First-principles data

1. melilite-type CdGe2OS6Sr2: DFT (r2SCAN) m_e* 0.28 m0
2. Al3As2P [Cmc21]: HSE12 (remark: doubtful) m_e* 0.30 m0
3. rhodium bromide (RhBr3) [C2/m]: r2SCAN+D3(BJ) m_e* 1.08 m0
4. Cu2Al4AsPSe4 [C222]: DFT (r2SCAN) m_e* 0.27 m0
5. C2ClFLa2N4 [Pm]: AM05 m_e* 2.70 m0
6. InAl5PAs5 [Cm]: TPSS (remark: doubtful) m_e* 0.31 m0
7. InPSZn [R3m]: vdW-DF2 m_e* 0.09 m0
8. sodium lithium rhodium sulfide (Na2LiRh3S6) [R-3]: SOGGA m_e* 0.36 m0
9. magnesium silver gallium sulfide (Mg2AgGaS4) [I-42m]: DFT (PBEsol) m_e* 0.21 m0
10. InSb5Se4Te5 [Cm], ultrathin sheet, 2-layer-thick film: DFT (LDA) (remark: doubtful) m_e* 0.15 m0
11. ordered KAlSe1.5S0.5 [P1]: DFT (r2SCAN) m_e* 0.29 m0
12. MgMoO6Te [P21212]: rVV10 m_e* 1.68 m0
13. ScInCrF6 [C2]: r2SCAN+rVV10 (remark: doubtful) m_e* 3.23 m0
14. Br4InOTa [C2], ultrathin sheet, thickness 1 layer: hybrid DFT (HSE06) m_e* 0.49 m0
15. H3Lu3Se2Te [R32]: PBEsol+D3(BJ) m_e* 0.22 m0
16. barium strontium scandium oxide (BaSr2Sc2O6) [I4/mmm]: r2SCAN+D3(BJ)-ATM m_e* 1.06 m0